Simulation summary

formula & space group & functional & remark & result \\
\hline
YSnSe & I4/mmm & r²SCAN+rVV10 & - & nearest-neighbour spacing d(Sn–Sn) 2.86 Å; nearest-neighbour bond length d(Y–Se) 2.94 Å \\
Rb$_3$Ac$_2$PuS$_6$ & C2/m & r²SCAN+rVV10 shifted to the HSE06 gap & - & zero-frequency electronic refractive index 1.99; high-frequency dielectric constant ε$_∞$ 3.96; index of refraction n for 589 nm light 2.04; double refraction at long wavelengths 0.097; birefringence at 589 nm 0.113; Abbe coefficient 25 \\
SrIrCuSi$_2$ & I-4m2 & r²SCAN & - & shear modulus 54.2 GPa; Young's modulus E 137 GPa; Poisson's coefficient ν 0.26; density 7.52 g/cc; bulk modulus 93.7 GPa; A$_U$ 0.93 \\
ThAsSe & P4/nmm & r²SCAN & - & Fermi-level density of states 0.32 per eV per atom \\
Sr$_2$Pd$_4$Ga$_3$Al & P-4m2 & r²SCAN & - & Sr 4d PDOS at E$_F$ (states/eV/Sr atom) 0.45; Pd 4d PDOS at E$_F$ (states/eV/Pd atom) 0.26; Ga 4s PDOS at E$_F$ (states/eV/Ga atom) 0.078; Ga 4p PDOS at E$_F$ (states/eV/Ga atom) 0.58; Al 3p PDOS at E$_F$ (states/eV/Al atom) 0.66 \\
monoclinic double perovskite Lu$_2$NiMnO$_6$ & - & r²SCAN+U & - & magnitude of e²qQ/h at the Ni site 4.42 MHz; Ni NQR frequency ν$_{NQR}$ (highest line) 2.47 MHz; electric field gradient V$_{zz}$ at Mn 1.32 ×10²¹ V/m²; electric field gradient asymmetry η at the manganese nucleus 0.37; magnitude of e²qQ/h at the Mn site 10.5 MHz; Mn NQR frequency ν$_{NQR}$ (highest line) 3.07 MHz \\
TlErMo$_2$O$_8$ & P-3m1 & r²SCAN shifted to the HSE06 gap & 4f levels left out & direct absorption onset at α = 1 μm⁻¹ 5.09 eV; calculated onset–gap separation (E$_{onset}$ − E$_{gap}$) 0.03 eV; direct absorption onset at α = 10 μm⁻¹ 5.45 eV; direct-transition absorption coefficient α(589 nm) 0.00 per μm; maximum theoretical PV efficiency for a 0.5-micrometer-thick absorber (direct absorption only) 0.0 % \\
rhombohedral Ga$_3$TcMg$_2$ & R$\bar{3}$m & r²SCAN & - & plasma frequency 4.08 eV; √⟨v_F²⟩ 5.63 ×10⁵ m/s; ρ$_0$ × λ 18.5 ×10⁻¹⁶ Ω m²; minimum plasma energy ħω_p 3.79 eV; ω$_p$,max 4.62 eV; resistivity–mean free path product along the best axis 13.1 ×10⁻¹⁶ Ω m² \\
Ba$_2$SnGeSe$_5$ & Cmc2$_1$ & r²SCAN+rVV10 & - & electric field gradient V$_{zz}$ at Sn -9.00 ×10²¹ V/m²; electric field gradient asymmetry η at the tin nucleus 0.11; electric field gradient V$_{zz}$ at Ge -4.81 ×10²¹ V/m²; electric field gradient asymmetry η at the germanium nucleus 0.96; magnitude of e²qQ/h at the Ge site 22.8 MHz; Ge NQR frequency ν$_{NQR}$ (highest line) 3.50 MHz \\
Na2InGaTe4 & I-4 & r²SCAN+rVV10 & - & average electron effective mass 0.25 mₑ \\
HfTi$_2$Ga$_2$ & P4/mbm & r²SCAN & - & unsigned on-site spin magnetic moment (Ti, w/ SOC) 0.70 μ_B \\
RaNiO2 & Cmcm & r²SCAN+U & - & hole effective mass along [001] 0.71 mₑ; hole eff. mass (a direction) 5.1 mₑ; hole eff. mass (b direction) 12 mₑ \\
SrCa$_2$Zn$_4$ & Immm & r²SCAN & - & CIELAB lightness 88; a* value 3; color parameter b* 3; colour coordinate C* (CIELAB) 4 \\
YMg$_{10}$Ag$_2$ & Fmmm & r²SCAN & - & real relative permittivity (n² − k²) at 633 nm -13; optical dielectric constant (imaginary part, 633 nm) 22 \\
RhRuTaO6 & P42nm & r²SCAN & - & B/G 2.62; longitudinal wave velocity 6.95 km s⁻¹; shear-wave speed c$_s$ 3.50 km s⁻¹; mean sound speed 3.92 km s⁻¹; characteristic Debye temperature Θ 525 K; minimum lattice thermal conductivity κ$_{min}$ 1.6 W/m·K \\
SnBi & P4/nmm & r²SCAN+rVV10 & - & plasma frequency 5.87 eV; √⟨v_F²⟩ 10.6 ×10⁵ m/s; ρ$_0$ × λ 16.2 ×10⁻¹⁶ Ω m²; minimum plasma energy ħω_p 3.88 eV; ω$_p$,max 6.64 eV; resistivity–mean free path product along the best axis 13.0 ×10⁻¹⁶ Ω m² \\
NiAs-type BeTe & P63/mmc & r²SCAN & - & 11 component of the elastic stiffness tensor in Voigt notation 111 GPa; 12 component of the elastic stiffness tensor in Voigt notation 56.4 GPa; 13 component of the elastic stiffness tensor in Voigt notation 40.1 GPa; 33 component of the elastic stiffness tensor in Voigt notation 128 GPa; 44 component of the elastic stiffness tensor in Voigt notation 3.8 GPa \\
MgCrPd$_6$ & P4/mmm & r²SCAN & - & logarithmic volume derivative of the magnetic moment 0.58; bulk modulus 155 GPa \\
SrZnSn(PO$_4$)$_2$ & P-1 & r²SCAN with spin–orbit coupling & - & spin splitting ΔE$_{VB}$ 0.00 meV; spin-splitting coefficient α$_{VB}$ 0.00 eV Å; conduction-band spin splitting 0.00 meV; spin-splitting coefficient α for conduction electrons 0.00 eV Å \\
Hf$_2$Ru$_3$In & P4/mmm & r²SCAN & - & mean atomic volume 16.7 Å³ per atom \\
SrMgPt2Ga4 & Amm2 & r²SCAN & - & 44 component of the elastic stiffness tensor in Voigt notation 28.5 GPa; 55 component of the elastic stiffness tensor in Voigt notation 35.2 GPa; 66 component of the elastic stiffness tensor in Voigt notation 64.2 GPa \\
Ce2Rh6H & Fm-3m & r²SCAN & - & H 1s electron count per atom (filled states) 1.0; occupied H 1s band center relative to the Fermi level -7.61 eV \\
Ti$_3$BBi & P6$_3$/mmc & r²SCAN & - & CIELAB lightness 71; a* value 8; color parameter b* -3; colour coordinate C* (CIELAB) 8 \\
BaIrIn$_3$ & Pnma & r²SCAN & - & Ba 5p electron count per atom (filled states) 5.9; occupied Ba 5p band center relative to the Fermi level -13.75 eV; Ir 5d electron count per atom (filled states) 8.2; occupied Ir 5d band center relative to the Fermi level -2.30 eV; In 5s electron count per atom (filled states) 1.2; occupied In 5s band center relative to the Fermi level -5.47 eV \\
YCuBC & P4/nmm & r²SCAN & - & nearest-neighbour bond length d(B–C) 1.45 Å; nearest-neighbour bond length d(Cu–B) 2.24 Å; nearest-neighbour bond length d(Y–C) 2.42 Å \\
Pu$_2$Cl$_3$F$_2$ & C2/m & r²SCAN & - & mean atomic volume 23.4 Å³ per atom \\
Cs$_5$HgBi$_2$ & C2/c & r²SCAN+rVV10 & - & E$_{hull}$ 48 meV per atom; E$_{coh}$ 1.68 eV/atom; density 5.08 g/cc; formation energy E$_f$ calculated with spin–orbit coupling (SOC) -0.477 eV/atom \\
IrHBr$_4$ & C2/c & r²SCAN+rVV10 & - & average Bader charge of Ir 0.68 e; average Bader charge of H 0.28 e; average Bader charge of Br -0.24 e \\
Tl$_2$CeU$_2$Se$_6$ & C2/m & r²SCAN+rVV10 & - & Se 4p PDOS at E$_F$ (states/eV/Se atom) 0.020 \\
BaMnSbF & P4/nmm & r²SCAN with spin–orbit coupling & - & magnetocrystalline anisotropy K 0.63 MJ/m³; MCA energy 0.38 meV per magnetic atom \\
Rb3NaCo2Br8 & P-3m1 & r²SCAN+U+rVV10 & - & nearest-neighbour bond length d(Co–Br) 2.36 Å; nearest-neighbour bond length d(Na–Br) 2.84 Å; nearest-neighbour bond length d(Rb–Br) 3.25 Å \\
CrCo$_3$Ni$_4$ & I4/mmm & r²SCAN & - & ρλ along the worst axis 14.4 ×10⁻¹⁶ Ω m²; spin polarisation of the current 2 % \\